{"formula": "TaNbV2O10", "sg": "Pm", "xc": "rSCAN", "remark": "doubtful: it includes the strain energy of another functional's geometry", "mixing energy relative to TaVO5 and NbVO5 in the P2/m structure [meV/atom]": 0.008}